First-principles data

Compound & Symmetry & Case & Functional & Remark & Result & measured \\
\hline
(110) MgY₂Te₄ surface & C2/m, monoclinic & 12.2 Å slab & r2SCAN & - & surface formation energy 0.5 J/m2 & - \\
(010) Ag₅Te₂Se surface & C2/c, monoclinic & 13.4 Å slab & PBEsol & - & calculated energy gap 0.0 eV & - \\
(010) Zn₄SSe₃ surface & Cm, monoclinic & 3.9 Å slab & PBEsol & - & valence band maximum below the vacuum level 5.9 eV & - \\
(010) Ag₅In₄ surface & P1̄, triclinic & 9.1 Å slab & optPBE-vdW & doubtful: it includes the strain energy of another functional's geometry & surface formation energy 0.6 J/m2 & - \\
(100) Pt₅Cu₂Ga surface & Pbam, orthorhombic & 13.4 Å slab & r²SCAN+SOC & doubtful: it includes the strain energy of another functional's geometry & surface formation energy 1.9 J/m2 & - \\
(112̄0) MnFe₂Ni surface & P3m1, trigonal & 3.7 Å slab & MACE-MPA-0 (machine-learned potential) & - & surface formation energy 2.3 J/m2 & - \\
LaAuSTe & Pbcm, orthorhombic & neutral Au vacancy, 32 atoms per supercell, pure elements as reference & r2SCAN & - & E_f 0.5 eV & - \\
Co2Cu5 & C2/m & (001) surface, 7.6 Å film & HSE06 & doubtful: it includes the strain energy of another functional's geometry & surface formation energy 1.7 J/m2 & - \\
(010) triiron boride surface & Pnma, orthorhombic & 6.5 Å slab & PBEsol & - & average nearest-neighbor distance 2.031 Å; slab thickness d between the centres of the outermost atoms 5.655 Å; min. internuclear distance 2.008 Å & - \\
(112̄0) WMoSi₂C₄ surface & P3m1, trigonal & 4.6 Å slab & r2SCAN & - & E_vac − E_CBM 4.6 eV & - \\
NbNi4P2 & P42/mnm & (001) surface, 7.0 Å film & MACE-MPA-0 (machine-learned potential) & - & surface formation energy 2.0 J/m2 & - \\
NbW₃S₆Se₂ & Imm2, orthorhombic & As substitutional on Se, 1/4 substitution & GFN1-xTB (tight binding) & - & DOS within ~0.4 eV of EF 0.607 states/eV per atom & - \\
SnZrNb2S8 & P3m1 & - & r²SCAN+rVV10+SOC & - & DOS within ~0.4 eV of EF 0.342 states/eV per atom & - \\
Mo₄Ni₃ & Cmmm, orthorhombic & Cr substitutional on Mo (15-fold site), 1/16 substitution & r2SCAN & - & spin polarisation near the Fermi level -0.17 %; net magnetic moment of the simulation cell (spin only) 8.836 Bohr magnetons; maximum local spin moment 3.020 Bohr magnetons & - \\
Ag3PO4 & R3c & - & r2SCAN & - & cell parameter a 8.503 Å; c lattice constant 10.46 Å; density ρ 6.366 g cm⁻³; average nearest-neighbor distance 1.807 Å; mean P–neighbor distance (4 nearest neighbors) 1.549 Å & Ag3PO4 (P-43n): density 6.37 g/cm³ \\
VMoSb₄ & Cm, monoclinic & - & LDA & - & DOS within ~0.4 eV of EF 0.551 states/eV per atom & - \\